compound & theory & remark & result \\
\hline
ScBO3(10-11)/AlN(11-20) stack & r2SCAN+rVV10 & - & interfacial work of separation 1.74 J/m^2; shortest interatomic distance across the interface 1.58 Å; interface dipole Δ -0.975 eV \\
MgAg(100)/CdF2(111) stack, coincidence cell 3 & r2SCAN+rVV10 & this method failed a lab check: work of separation & interfacial work of separation 1.85 J/m^2 \\
Sn(110)/hexagonal GaN(10-10) stack & r2SCAN+rVV10 & this method failed a lab check: work of separation & interfacial work of separation 1.42 J/m^2 \\
Fm-3m Pt(111) on P2/c ScTaO4(110) & r2SCAN+rVV10 & this method failed a lab check: work of separation & interfacial work of separation 1.12 J/m^2 \\
LiF(100)/RbO(001) stack, coincidence cell 4 & r2SCAN+rVV10 & - & interfacial work of separation 0.122 J/m^2; shortest interatomic distance across the interface 3.16 Å; interface dipole Δ -0.514 eV \\
P63/mmc InSe(0001) on Pnma SnSe(100) & r2SCAN+rVV10 & - & interfacial work of separation 0.278 J/m^2; shortest interatomic distance across the interface 3.43 Å; interface dipole Δ 0.0219 eV \\
ScAl3(111)/MgBr2(0001) stack & r2SCAN+rVV10 & this method failed a lab check: work of separation & interfacial work of separation 0.225 J/m^2 \\
Pm-3m ScAl3(100) on Pm-3m PdCu3(100) & r2SCAN+rVV10 & - & interfacial work of separation 3.95 J/m^2; shortest interatomic distance across the interface 2.45 Å; Φ(film) − Φ(substrate) -0.524 eV \\
ThSe(100)/BP(110) stack & r2SCAN+rVV10 & this method failed a lab check: work of separation & interfacial work of separation 1.59 J/m^2 \\
Mo(110) on HfC(001) (rock salt structure) & r2SCAN+rVV10 & - & interfacial work of separation 3.44 J/m^2; W_ad (capped at 2γ_metal) 3.44 J/m^2; Young contact angle θ_Y 88.8 deg; interfacial distance 1.77 Å \\
P4/nmm Ba2OTe(001) on P63/mmc BN(0001) & r2SCAN+rVV10 & - & interfacial work of separation 0.314 J/m^2; shortest interatomic distance across the interface 3.43 Å; interface dipole Δ 0.383 eV \\
Rh(001) on YVO4(100) (zircon structure) & r2SCAN+rVV10 & this method failed a lab check: a work of adhesion's change between two substrates & interfacial work of separation 1.22 J/m^2; W_ad (capped at 2γ_metal) 1.22 J/m^2; Young contact angle θ_Y 127 deg \\